Computed values

Formula & Space group & System & Functional & Result \\
\hline
ordered Mn$_3$In$_{0.5}$Ga$_{0.5}$C & Fm$\bar{3}$m, No. 225 & ferromagnetic configuration & LDA & magnetic moment 0.77 μB per atom \\
Zr2NO & R-3m & - & PW91 & density of states within about 0.2 eV of the Fermi level 0.385 states/eV per atom; mean Fermi velocity 7.129 10⁵ m/s \\